Simulation summary

* low-density amorphous InGaZnO4 (5.53 g/cm³), O atom (of a hydroxyl; neighbours In at 2.19 Å (which has 6 O), In at 2.20 Å (6 O); H at 0.965 Å; 0.97 Å from the defect) at interstitial H (charge +1; as a hydroxyl; nearest metals In at 2.7 Å, In at 2.7 Å, Ga at 2.9 Å, In at 3.6 Å and Ga at 4.0 Å), 1 eV broadening applied, energy calibrant: measured ZnO peak: LAK with a full core hole on r2SCAN geometries (remark: such values missed their lab check; a learned potential made the glass) O K-edge XANES onset energy at σ = 0.25 Mb 532.54 eV, intensity-weighted mean energy of the O K-edge absorption (528–548 eV) 539.06 eV, O K-edge XANES peak energy (peak 1 of 4) 534.3 eV, energy of the 2nd of 4 peaks in the O K-edge XANES 537.6 eV, O K-edge photoabsorption peak location (no. 3 of 4) 539.7 eV, O K-edge XAS peak position (4th of 4 peaks) 544.7 eV